{"formula": "In3PS3", "sg": "Pmn21", "xc": "r2SCAN and r2SCAN+rVV10", "highest LO frequency of the IR-active modes [cm⁻¹]": 381}
{"formula": "tetragonal GaInN2", "sg": "I-42d, no. 122", "xc": "DFT-r2SCAN", "highest LO frequency of the IR-active modes [cm⁻¹]": 670}
{"formula": "tetragonal VEuO4", "sg": "I4_1/a, no. 88", "xc": "r2SCAN and HSE06", "highest LO frequency of the IR-active modes [cm⁻¹]": 953}
{"formula": "orthorhombic CuLaSrSe2S", "sg": "Cmcm, no. 63", "xc": "r2SCAN and r2SCAN+rVV10", "highest LO frequency of the IR-active modes [cm⁻¹]": 293}